First-principles data

- Bi3InS6 (P21/m): DD-RSH-CAM with spin-orbit coupling theoretical band gap Eg 1.49 eV
- Pt₁₅AlSn₄ (P4/mmm), (115)-oriented surface: DFT (r2SCAN) (remark: on (115), with the saddle 0.14 eV below the gas) r2SCAN E_act for surface dissociation of H₂O (gas-phase initial state) 0.00 eV
- MgAs2 (I4122), Mn on As's site: r²SCAN, against HSE06's band edges defect donor level below the conduction band edge 0.58 eV, acceptor CTL w.r.t. VBM 1.24 eV, energy separation between the deepest defect level and the nearest band edge 0.58 eV, peak emission energy Eem of the defect 0.60 eV, classical capture barrier height in the configuration coordinate diagram 0.28 eV
- MgBe2Se3 (Cc), neutral Se vacancy: hybrid DFT (HSE06) ΔM_tot per vacancy 0.00 μB
- CsScP₂S₇ (C2), temperature: 300, carriers: electrons, doping: 19: DFT (r2SCAN) effective energy of the polar optical phonons 13 meV, longitudinal elastic stiffness given to AMSET 25 GPa
- FeSi-type OsSi: DFT (r2SCAN) modulus of rigidity 88 GPa, modulus of elasticity 234 GPa
- eulytine (Bi₄Si₃O₁₂), (211)-oriented surface: DFT (r2SCAN) surface energy 0.97 J m⁻²
- Sm₄Cu₅P₇ (I-42m), (101)-oriented surface: r²SCAN+rVV10 work function φ 4.07 eV